compound; space group; case; theory; remark; result
one Ca atom on a free-standing trigonal-prismatic (1H) MoS2 monolayer missing one S atom from its upper face; -; where the adatom comes to rest after approaching the upper face; r2SCAN+rVV10; -; "Bader effective charge of Ca, positive for electron loss 1.48 e; Hirshfeld-partitioned spin magnetization on Ca 0.16 μB; total spin moment of the cell 2 μB; nearest-neighbor Ca–Mo distance 3.13 angstrom"
Pt; Fm-3m, #225; substitutional Ca on the Pt site at the maximum of the generalized stacking fault energy (GSFE) curve for 1/6[11-2] slip on the (111) plane; r2SCAN; -; "Q_Bader(Ca), site nearest the fault plane 1.31 e; distance between calcium and its closest atom, for Ca on the site nearest the fault plane 2.81 angstrom; Bader charge on Ca in the bulk-like region far from the fault 1.29 e; nearest-neighbor distance of Ca far from the fault 2.808 angstrom; relaxation volume Ω_rel in the bulk-like region distant from the fault 5.3 Å^3"
BN; F-43m, #216; Ca substituting for B at the (111) coherent twin boundary, ortho-twin, in the -1 charge state; r2SCAN; -; "Q_Bader(Ca), site nearest the fault plane 1.30 e; distance between calcium and its closest atom, for Ca on the site nearest the fault plane 1.952 angstrom; Bader charge on Ca in the bulk-like region far from the fault 1.30 e; nearest-neighbor distance of Ca far from the fault 1.953 angstrom"
Ta; Im-3m; Ca on Ta's site at the top of the slip by 1/2[1-11] on (110); r2SCAN; -; "Q_Bader(Ca), site nearest the fault plane 1.10 e; distance between calcium and its closest atom, for Ca on the site nearest the fault plane 2.94 angstrom; Bader charge on Ca in the bulk-like region far from the fault 1.10 e; nearest-neighbor distance of Ca far from the fault 2.982 angstrom; relaxation volume Ω_rel in the bulk-like region distant from the fault 8.4 Å^3"
an extra Ca atom in hydrogenated amorphous silicon nitride (SiN:H) with 20% H; -; charge +2, mean over cells' lowest sites; r2SCAN; "the glass is a bond-switching model; the guest binds to a flaw of the glass in some cells"; "Bader effective charge of Ca, positive for electron loss 1.62 e; total spin moment of the cell 0 μB"
CdS; P6_3mc, #186; calcium on a cadmium site at an I2-type (0001) stacking fault, q = 0; r2SCAN; -; "Q_Bader(Ca), site nearest the fault plane 1.52 e; distance between calcium and its closest atom, for Ca on the site nearest the fault plane 2.682 angstrom; Bader charge on Ca in the bulk-like region far from the fault 1.52 e; nearest-neighbor distance of Ca far from the fault 2.68 angstrom; relaxation volume Ω_rel in the bulk-like region distant from the fault 10.0 Å^3"
Nb; Im-3m, #229; substitutional Ca on the Nb site at the maximum of the generalized stacking fault energy (GSFE) curve for 1/2[1-11] slip on the (110) plane; r2SCAN; -; "Q_Bader(Ca), site nearest the fault plane 1.09 e; distance between calcium and its closest atom, for Ca on the site nearest the fault plane 2.942 angstrom; Bader charge on Ca in the bulk-like region far from the fault 1.09 e; nearest-neighbor distance of Ca far from the fault 3.002 angstrom; relaxation volume Ω_rel in the bulk-like region distant from the fault 9.6 Å^3"
an extra Ca atom in amorphous Si3N4; -; charge 0, mean over cells' lowest sites; r2SCAN; "a learned potential made the glass; the guest binds to a flaw of the glass in some cells"; "Bader effective charge of Ca, positive for electron loss 1.57 e; total spin moment of the cell 0 μB"
Rh; Fm-3m, #225; substitutional Ca on the Rh site at the maximum of the generalized stacking fault energy (GSFE) curve for 1/6[11-2] slip on the (111) plane; r2SCAN; -; "Q_Bader(Ca), site nearest the fault plane 1.21 e; distance between calcium and its closest atom, for Ca on the site nearest the fault plane 2.699 angstrom; Bader charge on Ca in the bulk-like region far from the fault 1.20 e; nearest-neighbor distance of Ca far from the fault 2.741 angstrom; relaxation volume Ω_rel in the bulk-like region distant from the fault 7.3 Å^3"
AlN; P63mc; Ca on Al's site at the I2 stacking fault on (0001), charge -1; r2SCAN; -; "Q_Bader(Ca), site nearest the fault plane 1.41 e; distance between calcium and its closest atom, for Ca on the site nearest the fault plane 2.193 angstrom; Bader charge on Ca in the bulk-like region far from the fault 1.41 e; nearest-neighbor distance of Ca far from the fault 2.191 angstrom"
extra Ca atom in H-free amorphous silicon oxycarbide with 9% C; -; charge +2 e, most stable site in each amorphous cell, cell-averaged; r2SCAN; the glass is a bond-switching model; "Bader effective charge of Ca, positive for electron loss 1.72 e; total spin moment of the cell 0 μB"
Ir; Fm-3m, #225; substitutional Ca on the Ir site at the maximum of the generalized stacking fault energy (GSFE) curve for 1/6[11-2] slip on the (111) plane; r2SCAN; -; "Q_Bader(Ca), site nearest the fault plane 1.22 e; distance between calcium and its closest atom, for Ca on the site nearest the fault plane 2.729 angstrom; Bader charge on Ca in the bulk-like region far from the fault 1.20 e; nearest-neighbor distance of Ca far from the fault 2.762 angstrom; relaxation volume Ω_rel in the bulk-like region distant from the fault 5.8 Å^3"
an extra Ca atom in hydrogenated amorphous silicon carbonitride (SiCN:H) with 39% H; -; charge +1, mean over cells' lowest sites; r2SCAN; "the glass is a bond-switching model; charge or spin leaves the guest in some cells"; "Bader effective charge of Ca, positive for electron loss 1.45 e; total spin moment of the cell 1 μB"
GaN; P6_3mc, #186; calcium on the gallium site at the (10-10) inversion domain boundary (IDB*), q = -1; r2SCAN; -; "Q_Bader(Ca), site nearest the fault plane 1.44 e; distance between calcium and its closest atom, for Ca on the site nearest the fault plane 2.197 angstrom; Bader charge on Ca in the bulk-like region far from the fault 1.44 e; nearest-neighbor distance of Ca far from the fault 2.211 angstrom"
one Ca atom on free-standing monolayer h-BN with a six-atom hole (one ring) whose 6 rim atoms each carry one H; -; where it lands; r2SCAN+rVV10; -; "Bader effective charge of Ca, positive for electron loss 0.24 e; Hirshfeld-partitioned spin magnetization on Ca 0.00 μB; total spin moment of the cell 0 μB; nearest-neighbor Ca–N distance 2.76 angstrom"
one Ca atom on free-standing pristine monolayer 1T-PtS2; -; where it lands; r2SCAN+rVV10; -; "Bader effective charge of Ca, positive for electron loss 1.50 e; Hirshfeld-partitioned spin magnetization on Ca 0.00 μB; total spin moment of the cell 0 μB; nearest-neighbor Ca–S distance 2.53 angstrom; nearest-neighbor Ca–Pt distance 3.08 angstrom"